Simulation summary

Task: estimate the GGA-PBEsol result for InO3Sc (C2/m).
Answer: CBM effective mass 0.42 m₀

Task: estimate the r²SCAN+rVV10 result for a sheet of CrSiTe3 (R-3) (2 layers).
Answer: CBM effective mass 0.35 m₀

Q: What does GGA-PBE give for Al2InN12Sc9 (C2/m) (remark: doubtful)?
A: The CBM effective mass is 0.34 m₀.

Task: estimate the GGA-PBE result for Mg2S3Se3SnZn3 (P31m).
Answer: CBM effective mass 0.43 m₀

Task: estimate the revPBE+D3(BJ) result for CGa2S (R3m).
Answer: CBM effective mass 0.33 m₀

Q: What does r²SCAN give for B2NP (R3m)?
A: The CBM effective mass is 0.40 m₀.

Q: What does PBE+D3(BJ) give for Hf3S4Se2 (C2/m) (remark: doubtful)?
A: The CBM effective mass is 0.51 m₀.

Q: What does GGA-PBE give for HfZrSi2O8 (I-4m2)?
A: The CBM effective mass is 2.03 m₀.

Q: What does GGA-PBEsol give for Al2GaLi3O6 (C2/m)?
A: The CBM effective mass is 0.51 m₀.

Task: estimate the RPBE result for Cs3KNa4Se4 (P-43m).
Answer: CBM effective mass 0.32 m₀

Q: What does r²SCAN give for BiNa2O4Sb (C2)?
A: The CBM effective mass is 0.43 m₀.

Task: estimate the GGA-PBEsol result for O8ScTa2Y (P2) (remark: doubtful).
Answer: CBM effective mass 1.71 m₀

Task: estimate the PBE+D3(BJ) result for ORb (Immm).
Answer: CBM effective mass 0.67 m₀

Q: What does PBE+D3(BJ) give for GeP (C2/m) (remark: doubtful)?
A: The CBM effective mass is 0.26 m₀.

Q: What does rVV10 give for an isolated sheet of orthorhombic GeS (2 layers thick) (remark: doubtful)?
A: The CBM effective mass is 1.42 m₀.

Q: What does LDA give for Cl6NiTi (R3) (remark: doubtful)?
A: The CBM effective mass is 3.27 m₀.